Zr2Mo2C3Si in P6_3mc, #186, Al atom occupying a Si lattice site (Al_Si), doped with 16.7% aluminum by r2SCAN+D3(BJ)-ATM -> electronic density of states near the Fermi level (within about 0.4 eV) 0.341 states/eV per atom
KAgGeO3 in C2/c, #15 by SevenNet-l3i5 (machine-learned potential) -> ω_max(Γ) of the simulation cell 742.1 cm-1
Mo2SSeTe2 in P3m1, Bi substituting for S, 1 in 4 by MACE-MPA-0 (machine-learned potential) (remark: doubtful: it includes the strain energy of another functional's geometry) -> ΔE_sub 2.03 eV
lithium fluoride (LiF) in Fm-3m, #225 by DFT (LDA) -> calculated width of the largest electronic gap close to EF 9.062 eV, calculated HOMO-LUMO energy gap ΔEHL 9.062 eV [measured: band gap 13.7 eV (single crystal, direct)]
Ge3Si11C2 in Cm by DFT-PBE -> mean atomic volume 18.4 Å^3/atom
platinum disulfide (PtS2) in P-3m1, #164, freestanding sheet, 2-layer by DFT (LDA) -> electron affinity χ 5.01 eV
Sc2InAl3S3Te6, freestanding sheet by DFT-PBE (remark: doubtful: the cell and its end members may not have kept one structure) -> mixing energy relative to isostructural InAlSTe2 and ScAlSTe2 sheets 1.680 meV/atom
SnPbSeTe in P4/nmm, #129, (100) surface, 4.4 Å slab by DFT (LDA) -> surface energy 0.37 J m-2
Bi2O2Te in I4/mmm, neutral Te-on-Bi antisite, 25-atom cell by DFT (r2SCAN) -> average outward displacement of the defect's nearest neighbors -0.133 Å, maximum displacement of a host atom from its unrelaxed position 0.169 Å
GeSi9 in Cm, P substituting for Si (site 1 of 5), 1 in 27 by DFT-PBEsol -> lattice parameter along the a axis 6.691 Å, unit-cell parameter b 19.16 Å, unit-cell parameter c 3.860 Å, average distance from the impurity site to the 4 nearest atoms 2.335 Å, change in average atomic volume -0.915 %
rhombohedral BiAlO3 in R3c, #161, (11-20) surface, 5.4 Å slab by DFT-PBE -> average nearest-neighbor distance ⟨dNN⟩ 1.896 Å, distance between the top and bottom atomic planes of the slab 4.471 Å, minimum interatomic distance 1.748 Å
beta-Si3N4 in P63/m, (0001) surface, 4.4 Å film by DFT-PBE -> valence band maximum below the vacuum level 5.82 eV
Sn3GeO8 in Cmmm, #65, neutral O vacancy (V_O) (site 3 of 3), calculated in a cell of 24 atoms by HSE06@PBE -> calculated width of the largest electronic gap close to EF 1.907 eV, calculated HOMO-LUMO energy gap ΔEHL 1.907 eV
Al2Ga2AsPSb2 in Pm, #6, neutral Al vacancy (V_Al) (next to 1 As and 3 Sb), 32 atoms per supercell, pure elements as reference by rSCAN (remark: doubtful: it includes the strain energy of another functional's geometry) -> defect formation enthalpy ΔHf 2.44 eV
TaWMoN3 in P3m1, Bi substituting for Ta, 1 in 4 by DFT-PBEsol -> lattice parameter along the a axis 2.900 Å, unit-cell parameter c 8.783 Å, average distance from the impurity site to the 6 nearest atoms 2.455 Å, change in average atomic volume 4.116 %
Hf4AuCu in C2/m, (100) surface, 17.2 Å film by DFT-PBE -> average nearest-neighbor distance ⟨dNN⟩ 2.862 Å, distance between the top and bottom atomic planes of the slab 14.96 Å, minimum interatomic distance 2.778 Å